DFT results

With r2SCAN+SOC, we obtain for VNi12Si3 [P4/mmm] an orbital moments (spins along c, V) of -0.003 μB and an orbital moments (spins along a, V) of -0.001 μB.